Computed values

| compound | symmetry | theory | spin-spiral period from the generalized Bloch theorem [Å] |
|---|---|---|---|
| Sr2RhO5 | Pna21 | LDA+U, by the generalised Bloch theorem | 9 |